With r2SCAN+rVV10, we obtain for a Sr dopant on a Ba site (next to 2 Pt and 1 S) in Ba₈Pt₃S (R-3m, No. 166) (12.5% Sr) a density of states within about 0.4 eV of the Fermi level of 0.691 states/eV per atom. With HISS, we obtain for the (001) face of low-temperature orthorhombic NaCN (Pmmn, No. 59) (14.6 Å film) a computed band gap of 7.0 eV. Calculations on an Au dopant on a Cu site (next to 7 La and 2 Ru) in La₄RuCu₃ (Pmm2, No. 25) (1 in 12) with GGA-PBEsol yield a density of states within about 0.4 eV of the Fermi level of 0.861 states/eV per atom. Calculations on Hf3ZrN3 (R3m) with r²SCAN yield a lattice constant a of 3.205 Å and a lattice constant c of 31.64 Å. Calculations on a (001)-oriented film of NiCuTe (about 12 Å thick (on the ordered crystal's own axes), with Fe for the outermost Cu) with MS-PBEl yield a density of states within about 0.2 eV of the Fermi level of 0.555 states/eV per atom, a spin polarisation near the Fermi level of -14.90 % and a largest spin moment on one atom of 2.952 μB. With GGA-PBEsol, we obtain for a neutral S self-interstitial in Sc₆S₅ (C2/m, No. 12) (33-atom cell, S-rich) a formation energy of -3.6 eV. With MN12-SX, we obtain for Cu substituting for Al in NiAs-type AlAs (P63/mmc) (16.7% Cu) a density of states within about 0.4 eV of the Fermi level of 0.290 states/eV per atom. With HSE, we obtain for Ba₄PBr₅ (Immm, No. 71) a computed band gap of 2.4 eV. With MACE-MPA-0 (machine-learned potential), we obtain for RuCu₄Ni₄ (I4/mmm, No. 139) a bulk modulus of 168 GPa. With GAM, we obtain for the (11-20) face of SrRh₂Zn (R-3m, No. 166) (10.9 Å film) (remark: doubtful: it includes the strain energy of another functional's geometry) a surface energy of 0.9 J/m2. With GGA-PBEsol, we obtain for Si substituting for In in CaZnIn (Pnma) (1 in 8) a density of states within about 0.4 eV of the Fermi level of 0.416 states/eV per atom. With r²SCAN, we obtain for a neutral Nb-on-Ge antisite in Nb6PtGe (Pm-3) (32-atom cell) a density of states within about 0.4 eV of the Fermi level of 1.027 states/eV per atom. With PET-OMat-S (machine-learned potential), we obtain for NbIrIn (P-62m, No. 189) a formation energy of -0.2 eV/atom. With r²SCAN, we obtain for a neutral Pt vacancy in HfPtSi2 (Pmn21) (32-atom cell, from the pure elements) a formation energy of 2.0 eV. Calculations on a neutral I interstitial in Ca2AgO6I (R3) (30-atom cell, from the pure elements) with GGA-PBEsol yield a formation energy of 2.0 eV. Calculations on a neutral C self-interstitial in ordered Ge₁.₅Si₃.₅C (P3m1, No. 156) (36-atom cell) with r²SCAN (remark: doubtful: the cells may differ in a second way, such as a distortion that only some of them made, so their differences needn't come from the stated change) yield a density of states within about 0.4 eV of the Fermi level of 0.123 states/eV per atom. With MACE-MPA-0 (machine-learned potential), we obtain for a neutral vacant Pd site (site 2 of 4) in Nb₂Pd₉Zn (P4/mmm, No. 123) (24-atom cell, from the pure elements) a formation energy of 2.2 eV. With vdW-DF2, we obtain for a neutral vacant vanadium site in V₂SnO₆ (P-31m, No. 162) (27-atom cell, from the pure elements) (remark: doubtful) a formation energy of 4.3 eV. Calculations on a Cd dopant on a Cu site in MgCu₂SnTe₄ (P-42m, No. 111) (6.25% Cd) with LDA yield a density of states within about 0.4 eV of the Fermi level of 0.201 states/eV per atom. Calculations on the (10-10) face of D019 Fe₃Ga (P6₃/mmc, No. 194) (4.4 Å film) with GGA-PBEsol yield a surface energy of 2.0 J/m2. Calculations on La2AuCu2 (P4/mbm) with r2SCAN+rVV10 yield a density of states within about 0.4 eV of the Fermi level of 0.720 states/eV per atom. Calculations on a N dopant on an O site (site 7 of 8) in LaCuW₂O₈ (P-1, No. 2) (1 in 16) with r²SCAN yield a net spin moment of the cell of 1 μB and a largest spin moment on one atom of 0.339 μB. With HSE, we obtain for Sc₃Al₃WO₁₂ (R3, No. 146) a computed widest gap near the Fermi level of 4.903 eV and a computed gap between filled and empty levels of 4.903 eV. Calculations on Hf₃Ru₂Pd (P4/mmm, No. 123) with r²SCAN yield a computed band gap of 0.0 eV.